{"compound": "trigonal In₃AgLa₂", "space_group": "P3m1", "system": "(11-20) surface plane, 4.9 Å thin film", "method": "r2SCAN+SOC", "remark": "doubtful: it includes the strain energy of another functional's geometry", "surface formation energy [J m⁻²]": 1.02}
{"compound": "Si2GeSn", "space_group": "Pmm2", "system": "neutral Sn vacancy (next to 2 Ge and 2 Sn), 32-atom cell, from the pure elements", "method": "PET-MAD-S 1.6 (machine-learned potential)", "defect formation energy [eV]": 0.73}
{"compound": "tetragonal La₄Sb₃Bi", "space_group": "I4/mmm", "system": "Te_{Sb} defect (site 2 of 2), 1 of 12 replaced", "method": "WC", "remark": "doubtful: it includes the strain energy of another functional's geometry", "ΔE_sub [eV]": -1.14}
{"compound": "trigonal HgCd₃S₂Te₂", "space_group": "P3m1", "system": "(11-20) surface plane, 10.9 Å thin film", "method": "DFT (r2SCAN)", "ionisation energy [eV]": 5.45}